First-principles data

Al(CH3CH(CH2)CH3)(EtCp) adsorbed on Al/Ni-terminated NiAl(110) by rev-vdW-DF2 => shortest bond from adsorbate Al to surface Ni 2.41 Å, shortest bond from adsorbate Al to surface Al 2.92 Å, shortest bond from adsorbate C to surface Al 2.53 Å, longest Al-C bond length within the adsorbate 2.31 Å, longest C-C bond length within the adsorbate 1.54 Å